orthorhombic Cu$_{2}$O(SO$_{4}$) (Fddd) was studied in r2SCAN, where its density equals 4.47 g/cm3, its decomposition energy (negative if stable) equals 42 meV/atom and its atomization energy per atom equals 4.18 eV atom⁻¹. As measured, Cu2O(SO4) (dolerophanite, C2/m) has a density of 4.17 g/cm³ (measured specific gravity).

Within r2SCAN, tetragonal Co4TiMgB4 (P4/mmm) is found to have a density of 6.14 g/cm3, a decomposition energy (negative if stable) of 100 meV/atom, an atomization energy per atom of 5.36 eV atom⁻¹ and a DOS(E$_{F}$) of 0.46 per eV per atom.

tetragonal YMnPO (P4/nmm) was studied in r2SCAN, where its density equals 4.90 g/cm3, its decomposition energy (negative if stable) equals -52 meV/atom and its atomization energy per atom equals 5.60 eV atom⁻¹.

K3VO3S (P21/m) was studied in PBE, where its density equals 1.98 g/cm3, its decomposition energy (negative if stable) equals 59 meV/atom and its atomization energy per atom equals 4.48 eV atom⁻¹.

Within r2SCAN, cubic MgMnAu$_{2}$ (Fm$\bar{3}$m) is found to have a density of 11.60 g/cm3, an atomization energy per atom of 3.40 eV atom⁻¹ and a DOS(E$_{F}$) of 0.354 per eV per atom.

Within PBE, rhombohedral Li$_{2}$La$_{2}$Co$_{15}$ (R$\bar{3}$m) is found to have a density of 7.71 g/cm3, a decomposition energy (negative if stable) of 22 meV/atom, an atomization energy per atom of 4.59 eV atom⁻¹ and a DOS(E$_{F}$) of 1.26 per eV per atom.

Within PBE, tetragonal MgCrN$_{2}$ (I$\bar{4}$2d) is found to have a density of 3.67 g/cm3, a decomposition energy (negative if stable) of 41 meV/atom, an atomization energy per atom of 4.64 eV atom⁻¹ and a DOS(E$_{F}$) of 0.34 per eV per atom.

Within r2SCAN, CdMn3S4 (Cmmm) is found to have a density of 4.64 g/cm3, a decomposition energy (negative if stable) of 77 meV/atom and an atomization energy per atom of 3.79 eV atom⁻¹.